DFT results

When monoclinic Al4MoTi3 [C2, #5] is calculated with DFT-PBEsol, the lowest optical-branch frequency at the BZ center (negative for an imaginary mode) is 36.35 1/cm. We ran rVV10 on rhombohedral vanadium disulfide [R-3m, #166] and found that its average DOS within approximately ±0.2 eV of the Fermi level is 0.561 states/eV per atom, its average vF is 3.161 10⁵ m/s, its DOS spin polarization near EF is 3.10 % and its largest single-site spin moment (m_max) is 0.537 Bohr magnetons. We ran vdW-DF2 on V4Se3S5 [Cm] and found that its magnetic moment per atom is 0.28 μ_B/atom. When YScIn2N4 [R-3m] (at 10 GPa) is calculated with DFT-PBEsol, the computed direct gap Eg,dir is 2.270 eV. When rhombohedral STeY2 [R3m, #160] is calculated with WC (remark: doubtful: the average over energy may be far from the value at the Fermi level itself, and can even change the other way), the average DOS within approximately ±0.2 eV of the Fermi level is 0.184 states/eV per atom. When Pt2NiPdSi2 [P-4m2] is calculated with HSEsol+SOC, the computed band gap Eg is 0.00 eV. We ran hybrid DFT (HSE06) on cubic Cd3PbSe4 [Pm-3m, #221] and found that its bulk modulus B is 61 GPa. We ran MS2 on ScTeH [P-6m2] and found that its hole effective mass mh* harmonically averaged over directions is 0.139 m_e. When rhombohedral AgMgSrZn [R3m, #160] is calculated with MACE-MPA-0 (machine-learned potential), the polycrystalline shear modulus in the Voigt-Reuss-Hill approximation is 15.67 GPa, the Hill-averaged Young's modulus is 39.52 GPa, the C11 is 62.71 GPa, the C12 is 26.37 GPa, the C13 is 13.86 GPa and the C33 is 32.72 GPa. When tetragonal InPd5Sb [P4/mmm, #123] is calculated with PET-OMat-S (machine-learned potential), the lowest optical-branch frequency at the BZ center (negative for an imaginary mode) is 86.92 1/cm. We ran hybrid DFT (HSE06) on monoclinic Cu4GeHg2S8Si [Pm, #6] (remark: without LO-TO splitting) and found that its highest Γ-point phonon frequency is 516 1/cm. When triclinic H2InS2Tl [P-1, #2] is calculated with SOGGA (remark: doubtful: it includes the strain energy of another functional's geometry), the ΔHf is -0.20 eV atom⁻¹. When orthorhombic titanium orthosilicate [Pnc2, #30] is calculated with DFT (r2SCAN) (remark: without LO-TO splitting), the highest Γ-point phonon frequency is 875 1/cm. We ran PET-OMat-S (machine-learned potential) on rhombohedral HfMoO6V2 [R3, #146] and found that its V/N is 11.9 Å^3/atom. When monoclinic Ba2CaMgN8 [C2, #5] is calculated with PET-OMat-S (machine-learned potential), the polycrystalline shear modulus in the Voigt-Reuss-Hill approximation is 17.35 GPa, the Hill-averaged Young's modulus is 45.72 GPa, the maximum zone-centre vibrational frequency of the computational cell is 1565 1/cm, the ν (Hill average) is 0.318, the polycrystalline P-wave velocity is 4.153 km s⁻¹ and the aggregate shear-wave velocity VS is 2.146 km s⁻¹. We ran DFT-PBEsol on trigonal Cd3Mg3S4Te2 [P3m1, #156] (same cell size and shape as Mg3Zn3S4Te2) and found that its computed direct gap Eg,dir is 0.432 eV.